Task: estimate the r²SCAN0 result for LiBeF3 in Pnma, orthorhombic.
Answer: volume 7 A^3/atom

Task: estimate the r²SCAN+rVV10 result for K2TcF6 in P-3m1, trigonal.
Answer: density ρ 3.74 g/cm3, signed distance to the hull of all other phases (positive above) -156 meV per atom and cohesive energy per atom 4.43 eV per atom

Q: What does r²SCAN give for EuGdLuO4 in Pmc2_1, orthorhombic?
A: The volume is 14 A^3/atom.

Q: What does r²SCAN+rVV10 give for 3R-Ta2CS2 in R-3m, rhombohedral?
A: The magnetization M is 0.0 μB per atom.

Q: What does r²SCAN give for NiPo in P63/mmc?
A: The volume is 20 A^3/atom.

Q: What does r²SCAN give for LuInO3 in Pnma, orthorhombic?
A: The E_f is -2.8 eV per atom.

Task: estimate the r²SCAN result for RbRu2As2 in I4/mmm, tetragonal.
Answer: compression modulus 45 GPa

Q: What does GGA-PBE give for TlBiF4 in P3_121, trigonal?
A: The density ρ is 7.02 g/cm3, the signed distance to the hull of all other phases (positive above) is 6 meV per atom and the cohesive energy per atom is 3.74 eV per atom.

Q: What does r²SCAN give for CsLiSn2 in Fd-3m?
A: The E_f is -0.4 eV per atom.

Task: estimate the r²SCAN result for Fe5Ir3 in Im-3m, cubic.
Answer: volume 13 A^3/atom

Q: What does r²SCAN give for Li2ZrCl6 in C2/m, monoclinic (NSP calculation)?
A: The density ρ is 2.15 g/cm3 and the cohesive energy per atom is 3.91 eV per atom.
In the lab, Li2ZrCl6 (phase not stated) shows a density of 2.5 g/cm³ (298 K).

Task: estimate the r²SCAN+U result for V3O5 in Cc.
Answer: spin polarisation of the current along its most favourable direction 0.0 %, maximal altermagnetic spin-splitting energy 0.00 eV and mean altermagnetic band splitting 0.000 eV

Task: estimate the GGA-PBE result for Li2EuO2 in P-3m1.
Answer: E_f -2.1 eV per atom

Q: What does r²SCAN give for LiCo2P2 in I4/mmm, tetragonal?
A: The density ρ is 5.06 g/cm3, the signed distance to the hull of all other phases (positive above) is -21 meV per atom, the cohesive energy per atom is 4.18 eV per atom and the N(EF) is 0.43 per eV per atom.

Q: What does GGA-PBE give for CrTa2O6 in P4_2/mnm, tetragonal?
A: The E_f is -2.5 eV per atom.

Q: What does r²SCANh give for rhombohedral BaTiO3 in R3m?
A: The magnetization M is 0.0 μB per atom.

Q: What does HSE give for LiTa(BO3)2 in R-3?
A: The magnetization M is 0.0 μB per atom.

Task: estimate the r²SCAN+rVV10 result for Ca3La2Pb3 in P6_3/mcm, hexagonal.
Answer: E_f -0.7 eV per atom

Q: What does r²SCAN give for LiMoN2 in R3m, rhombohedral?
A: The density ρ is 5.65 g/cm3, the signed distance to the hull of all other phases (positive above) is 41 meV per atom, the cohesive energy per atom is 4.82 eV per atom and the N(EF) is 0.60 per eV per atom.

Q: What does r²SCAN+rVV10 give for ArTlTaCl6 in F-43m?
A: The volume is 27 A^3/atom.

Q: What does r²SCAN+rVV10 give for Li2SeBr6 in P-31m, trigonal?
A: The density ρ is 4.04 g/cm3, the signed distance to the hull of all other phases (positive above) is -3 meV per atom and the cohesive energy per atom is 2.50 eV per atom.

Task: estimate the r²SCAN result for Na2MnN2 in Ibam, orthorhombic.
Answer: volume 13 A^3/atom

Q: What does r²SCAN+U give for MnMo2O4 in R-3m, rhombohedral (gap: HSE06, wavelength: 589, thickness: 500)?
A: The calculated Kane energy EP of the lowest direct interband transition is 0.00 eV.

Q: What does GGA-PBE give for NbS2Br2 in C2/m?
A: The volume is 30 A^3/atom.